Q: What does r2SCAN with HSE06 band edges give for a Mg vacancy (V$_{Mg}$) in MgSnO$_{3}$ (R3c) (growth conditions giving the lowest defect formation energy)?
A: The defect formation energy at the valence band maximum (q = +3) is 2.20 eV, the defect formation energy at the valence band maximum (q = +2) is 2.78 eV, the defect formation energy at the valence band maximum (q = -1) is 6.08 eV and the defect formation energy at the valence band maximum (q = -2) is 8.19 eV.

Q: What does r2SCAN with HSE06 band edges give for an O interstitial (O$_{i}$) in y-Y$_{2}$Si$_{2}$O$_{7}$ (growth conditions giving the lowest defect formation energy)?
A: The defect formation energy at the valence band maximum (q = +2) is 1.59 eV, the defect formation energy at the valence band maximum (q = +1) is 1.72 eV, the defect formation energy at the valence band maximum (q = 0) is 2.83 eV, the defect formation energy at the valence band maximum (q = -1) is 5.27 eV and the defect formation energy at the valence band maximum (q = -2) is 7.46 eV.

Q: What does r2SCAN with HSE06 band edges give for a F substitutional on O (F$_{O}$) in Sn$_{3}$O$_{4}$ (P4$_{2}$/mbc) (8g position, fractional coordinates 0.33, 0.83, 0.25, growth environment where the defect forms most readily)?
A: The defect formation energy at the valence band maximum (q = +1) is -0.55 eV and the defect formation energy at the valence band maximum (q = -1) is 2.80 eV.

Q: What does r2SCAN with HSE06 band edges give for a Sc-on-Ca antisite (Sc$_{Ca}$) in CaSc$_{2}$O$_{4}$ (Cmcm) (growth conditions giving the lowest defect formation energy)?
A: The defect formation energy at the valence band maximum (q = +1) is -3.86 eV and the defect formation energy at the valence band maximum (q = 0) is 0.60 eV.